First-principles data

Calculations on orthorhombic CoPtNi$_{2}$Si$_{5}$ [Imm2] ((001) in-plane biaxial strain of +3%) with PET-OMat-S (machine-learned potential) yield an average volume per atom of 13.8 Å³/atom.
With r²SCAN, we obtain for tetragonal Li$_{3}$BiSe$_{4}$ [I$\bar{4}$2m] a mass per unit volume of 4.373 g cm⁻³, an average nearest-neighbour interatomic distance of 2.541 Å, a lattice parameter along the a axis of 5.996 Å, a unit cell dimension c of 11.53 Å and an average distance from the Li site to its 4 nearest neighbors of 2.549 Å.
With HSE06, we obtain for hexagonal YTeF [P6$_{3}$/mmc] (+1.2% uniaxial deformation along [11$\bar{2}$0]) a calculated E$_{gap}$ of 1.15 eV.
With HSE06, we obtain for rhombohedral In$_{2}$Al$_{5}$P$_{5}$Sb$_{2}$ [R3m] (+3% uniaxial deformation along [11$\bar{2}$0]) a mean transverse strain ε$_{trans}$ of -0.752 %.
Calculations on monoclinic tantala [C2/m] ((010) in-plane biaxial strain of -2.25%) with HSE06 yield a CBM effective mass of 0.67 m₀.
Calculations on Hg1 Li2 S1 Se3 Sn1 [Cm] with optB88-vdW yield a CBM effective mass of 0.15 m₀.
With WC, we obtain for monoclinic Cs$_{2}$CdSbH [P2$_{1}$/m] a calculated direct gap E$_{g}$,dir of 1.446 eV.
Calculations on tetragonal NaBe$_{4}$As$_{3}$ [P4/mmm] with HSE06 yield a calculated direct gap E$_{g}$,dir of 1.604 eV and a harmonic average of the effective mass of holes over crystal directions of 0.296 m₀.
Calculations on trigonal SrInAlF$_{6}$ [P312] with GGA-PBEsol yield a bulk elastic modulus of 32 GPa.
With HSE06, we obtain for tetragonal NiPdSi$_{2}$ [P4mm] an average volume per atom of 12.7 Å³/atom.
With PBEsol+DMFT, we obtain for Pd3Ni2AgIn2 [R3m] a maximum long-time d-shell magnetic moment in the paramagnetic phase of 0.491 μB, a largest instantaneous d-shell magnetic moment of 1.026 μB and an effective mass enhancement of 2.293.
Calculations on trigonal Co$_{3}$Pt$_{4}$Cu$_{5}$ [P3m1] (+0.75% uniaxial deformation along [11$\bar{2}$0]) with r²SCAN yield a total magnetic moment per atom of 0.51 Bohr magnetons per atom.